Computed values

formula  symmetry  theory  ΔEf [eV atom⁻¹]  measured
diindium triselenide  R-3, #148  r2SCAN+rVV10  -0.63  In2Se3 (SOL-A): formation enthalpy -78 kcal/mol (298 K)